Crystal & Space group & System & Functional & Remark & Result \\
\hline
TaNb2W3 & #38 & - & MS-PBEl & - & heat of formation -0.08 eV per atom \\
indium monotelluride-II & - & -3% uniaxial strain along [111], other dimensions held & WC & - & density of states within about 0.2 eV of the Fermi energy 0.465 states/eV per atom; mean Fermi speed 9.990 10⁵ m/s \\
Ba4Tl3InAs4 & Cm & - & PBEsol & - & heat of formation -0.74 eV per atom \\
wurtzite gallium arsenide & - & -1.5% biaxial strain in the (11-20) plane & r²SCAN & - & strain energy per atom 5.464 meV atom⁻¹; average in-plane normal stress (+ tensile, − compressive) -2.499 GPa \\
ordered InP0.25Sb0.75 & #156 & - & vdW-DF & - & density of states within about 0.2 eV of the Fermi energy 0.071 states/eV per atom \\
ordered Cs0.5K0.5SbS0.5Se1.5 & #1 & -2.25% biaxial strain in the (001) plane & CAM-B3LYP & - & theoretical VBM–CBM gap 4.82 eV \\
hafnium germanate (HfGeO4) & #141 & - & r²SCAN & - & Hill shear modulus 98.19 GPa; Hill-averaged Young's modulus 257.3 GPa; c11 403.9 GPa; c12 89.58 GPa; c13 149.4 GPa \\
TiNiPtAl & #216 & at 8 GPa & BEEF-vdW & - & density of states within about 0.2 eV of the Fermi energy 0.848 states/eV per atom; mean Fermi speed 2.890 10⁵ m/s \\
Hg5S2Se2Te & I-4m2 & - & PET-OMat-S (machine-learned potential) & - & incompressibility 42 GPa \\
ordered In0.2Ga0.8P0.8Sb0.2 & #160 & - & PET-MAD-S 1.6 (machine-learned potential) & - & Hill shear modulus 38.44 GPa; Hill-averaged Young's modulus 97.10 GPa; c11 125.1 GPa; c12 41.56 GPa; c13 34.58 GPa; c33 143.7 GPa \\
Na4AuCl3 & #221 & - & PBEsol & - & low-frequency dielectric constant 7.5 \\
HfGaSi & #74 & - & HISS & - & theoretical VBM–CBM gap 0.00 eV \\
In2SSeTe & #8 & - & r²SCAN & - & cell volume per atom 31.6 A^3/atom \\
ordered MnCd0.5Zn0.5O2 & #121 & - & r²SCAN & not the ground state & magnetic moment 1.25 μ_B/atom \\
HfMo5 & #123 & - & HISS+SOC & - & cell volume per atom 16.2 A^3/atom \\
VRu2Zn & #123 & -1% uniaxial strain along [110] & r²SCAN & - & cell volume per atom 13.3 A^3/atom \\
BeHg4Se5 & I-4 & - & HSE06 & - & cell volume per atom 26.3 A^3/atom \\
Al4NPAs2 & P-42m & +2% biaxial strain in the (001) plane & HSE06 & - & theoretical VBM–CBM gap 0.74 eV \\
TiSiC2 & #31 & - & PET-MAD-S 1.6 (machine-learned potential) & - & incompressibility 177 GPa \\
Zr2Se & #194 & - & PBEsol & - & ρλ figure of merit for c-axis transport 41.14 10⁻¹⁶ Ω m² \\
V3ZrS5Te3 & P3m1 & - & HSE12s & - & magnetic moment 0.33 μ_B/atom \\
ZrSn2S5Se & P3m1 & - & HSE06+D3(BJ) & - & heat of formation -1.00 eV per atom \\
CaNi2Si2N & #139 & - & MACE-MPA-0 (machine-learned potential) & - & lowest optical phonon frequency at Γ (imaginary shown as negative) 110.1 cm⁻¹ \\
Pt3Cd2Cu & #164 & - & OFR2 & - & density of states within about 0.2 eV of the Fermi energy 0.539 states/eV per atom \\